formula; symmetry; case; functional; heat of formation [eV atom⁻¹]
CdLuRbF6; Imma, no. 74; -; DFT-r2SCAN; -3.4
NiHgF6; R-3, no. 148; -; DFT-r2SCAN; -1.7
HgTa3S6; P-62m; no spin; DFT-r2SCAN; -1.1
Ru2HoGe2; I4/mmm, no. 139; -; DFT-r2SCAN; -0.7